Crystal & Space group & System & Method & Remark & Total energy per atom referenced to zero strain [meV/atom] \\
\hline
CSi$_3$ & #156 & +2.4% (0001) biaxial strain & r²SCAN & doubtful & 13.37 \\